First-principles data

At the r2SCAN+rVV10 level, one lead atom on free-standing monolayer 1H-WSe2 with oxygen in place of one selenium of the upper face (initial adsorption site, atom arriving from below) shows a Bader charge of Pb of 0.18 e, a Hirshfeld moment of Pb of 1.51 μB, a net spin moment of 2 μB and a shortest Pb-Se distance of 2.78 Å.
At the rev-vdW-DF2//r2SCAN+rVV10 level, the etch step (*AsCl)(*Cl)GaCl2 → the surface without it + GaCl3(g) (GaCl3 leaving; once the site has reacted with 3 Cl2) on pristine GaAs(110) (1.35 nm² supercell) (remark: not checked against measurements) shows a reaction energy (to the separated products) of 0.92 eV.
According to HSE06 ΔSCF, an O atom (bonded to 2 Si at 1.59 to 1.68 Å with an angle of 148°; 1.6 Å from the defect's centre; 2.0 Å into the amorphous SiO2 from the interface) at a Si dangling bond (backed by two O and one Si) (charge +1; 1.2 Å into the amorphous SiO2 from the interface) in a stack of SiO2/Si(111) interface (remark: atoms' shifts narrowly missed their lab check; one small model of the interface) has a core-level O 1s binding-energy shift (relative to the mean line inside the amorphous SiO2 without the defect) of 0.70 eV.
At the optB86b-vdW level, a bilayer of H-MoSeTe (Se-Mo-Te from the bottom) midway between AbA BcB and AbA CaC stacking (stacking sequence read from the bottom up, capital letters denote anions) (remark: not checked against measurements; sensitive to the choice of valence shells) shows an energy relative to AbA BcB stacking of 23.52 meV per unit cell and an interlayer spacing between the facing atomic planes of 3.421 Å.